We ran a search for surface states (r2SCAN+rVV10) on monoclinic CdZn<sub>2</sub>Te<sub>3</sub> (space group Cc, no. 9) (remark: may differ on a face or cut of like energy) and found that its computed extent of unoccupied surface states into the band gap is 0.00 eV, its computed extent of occupied surface states into the band gap is 0.00 eV and its computed total in-gap energy width of surface states is 0.00 eV. Measurements on FeF2 (amorphous) find a saturation moment per atom of 1.3 μB (film, approximate; saturated at high field, below 21 K, magnetization). When rutile FeF<sub>2</sub> is calculated with r2SCAN+U, the net magnetization is 0.00 Bohr magnetons per atom. When hexagonal Er<sub>3</sub>CuGeS<sub>7</sub> (space group P6<sub>3</sub>, no. 173) is calculated with HSE06 hybrid DFT (remark: 4f levels left out), the computed band gap is 2.76 eV. When wolframite-type InVO4 (space group P2/c) is calculated with G0W0@r2SCAN (with r2SCAN's spin-orbit coupling added), the computed lowest direct G₀W₀ quasiparticle gap including SOC is 2.99 eV and the computed offset of the smallest direct gap above the band gap in G0W0 with SOC is 0.00 eV.